VZn2AcN4 [I-42m] by PBEsol → frequency of the lowest Γ-point optical mode (negative values denote imaginary frequencies) 134.7 cm⁻¹
ecandrewsite (TiZnO3), (10-11)-oriented surface, t_film = 4.2 Å by HISS → calculated smallest valence-to-conduction band gap at the same k-point 5.683 eV; vs expt.: bulk TiZnO3 (R-3): band gap = 3.06 eV
RhCo2 [P4/nmm], (100) surface, 5.2 Å film by AM05 → electronic DOS in a window of about ±0.2 eV centered on the Fermi energy 1.449 states/eV per atom, spin polarization near the Fermi level -33.55 %, largest atomic spin magnetic moment 1.934 μB
Zn11Ca [I4_1/amd] by BEEF-vdW → electronic DOS in a window of about ±0.4 eV centered on the Fermi energy 0.200 states/eV per atom
GaBa2Te4 [P2_1/m], P_{Te} center (site 2 of 3), 1 out of 16 by r2SCAN → unit cell dimension a 8.133 Å, lattice parameter b 6.699 Å, unit cell dimension c 9.910 Å, mean nearest-neighbor distance d_NN of the dopant site 2.243 Å, relative change in volume per atom -1.532 %
Zn4SrGe3 [P4/mmm], Zn_{i}^0 center, 32-atom simulation cell by AM05 → electronic DOS in a window of about ±0.4 eV centered on the Fermi energy 0.231 states/eV per atom
Rh2Ta [Pnma], (001)-oriented surface, t_film = 4.1 Å by PBEsol → surface energy 2.58 J/m^2
cubic Laves phase Co2Ti, Ge_{Ti} center, 1 out of 8 by PET-OMat-S (machine-learned potential) → energy of substitution 0.89 eV
Tl2MnSnTe4 [I-42m], (100) surface, 12.6 Å film by HSE06 (remark: not the ground state) → largest atomic spin magnetic moment 4.652 μB
Al12Ni [Im-3], V_{Ni}^0 center, 52-atom simulation cell by r2SCAN → avg. 1NN radial relaxation around the defect (+ outward, − inward) -0.015 Å, displacement d_max of the most displaced host atom 0.015 Å
Zr3TiWSi3 [P-6c2] by r2SCAN → unit cell dimension a 7.756 Å, unit cell dimension c 5.283 Å
Pt2TaS2Se4 [Cm], nanosheet, 1 monolayer by r2SCAN+D3(BJ) → cleavage energy 0.48 J/m^2
Pd2Mo [Cmcm], (110)-oriented surface, t_film = 8.3 Å by SOGGA → WF 4.15 eV
WMoSTe3 [P3m1], Sb substituting for S (next to 3 Mo), 1 in 6 by SevenNet-l3i5 (machine-learned potential) (remark: doubtful: it includes the strain energy of another functional's geometry) → energy of substitution 0.97 eV
TiV [P4/nmm], Nb substituting for Ti, 1 in 16 by PBEsol → energy of substitution -0.02 eV
Zn2SeTe [Cm] by HSE06 → enthalpy of formation -0.73 eV per atom
ScSrPO [Pmc2_1] by HSE06 → calculated widest gap in the density of states around E_F 2.228 eV, calculated energy of the lowest unoccupied state relative to the highest occupied state 2.228 eV
ordered CdS0.5Se0.5 [Pmmn], (010)-oriented surface, t_film = 11.0 Å by r2SCAN → IP 5.27 eV
CoSc2As [Amm2], (010)-oriented surface, t_film = 10.7 Å by PBEsol → calculated energy band gap 0.00 eV
ICl [Cm], neutral I vacancy (next to 1 Cl and 1 I), 32-atom cell by HSE06+D3(BJ) → calculated widest gap in the density of states around E_F 2.376 eV, net spin magnetisation per cell 1 μB, largest atomic spin magnetic moment 0.154 μB
TaNbC2 [P4/nmm], (100) surface, 7.9 Å film by PBEsol → surface energy 3.55 J/m^2
Cu2MgGeTe4 [I-42m], Pb_{Cu} center, 1 out of 10 by HSE06 → calculated widest gap in the density of states around E_F 0.748 eV, calculated energy of the lowest unoccupied state relative to the highest occupied state 0.000 eV
Cr5V3 [P4/mmm], v_{Cr}^0 center (next to 9 Cr and 5 V), 32-atom simulation cell by HSE06 → electronic DOS in a window of about ±0.4 eV centered on the Fermi energy 0.616 states/eV per atom
ordered Cd0.75Zn0.25S0.75Se0.25 [Cm], (010)-oriented surface, t_film = 4.1 Å by HISS → IP 7.08 eV